First-principles data

r²SCAN+rVV10 predicts that SrAg2Sb2 (I4/mmm) has an imaginary part of the interband dielectric function at 3 eV of 12 and an imaginary part of the interband dielectric function at 5 eV of 6.4.
r²SCAN gives Sc5Pt2As (No. 140) a plasma energy ħω_p of 1.82 eV, a √⟨v_F²⟩ of 1.93 ×10⁵ m/s, a ρ0λ product of 33.0 ×10⁻¹⁶ Ω m², a smallest principal plasma frequency of 1.63 eV, a maximum plasma frequency of 2.15 eV and a product of resistivity and electron mean free path along the most favourable axis of 24.6 ×10⁻¹⁶ Ω m².
r²SCAN gives La5InSi2 (No. 140) an E_f of -0.64 eV atom⁻¹.
r²SCAN+rVV10 predicts that C14H20CoCuN4O12 (No. 2) has a m*h (∥ [110]) of 7.9 m_0.